Compound  Symmetry  Theory  Computed energy gap [eV]
TlReCl4  P-1  r2SCAN+rVV10  1.3